GaInTe (space group No. 156), uniaxial strain ∥ [0001]: -2% by LDA -> V/N 25.7 Å3/atom
ZnAu$_{2}$SiS$_{2}$Te$_{2}$ (space group No. 5) by r2SCAN -> V/N 26.6 Å3/atom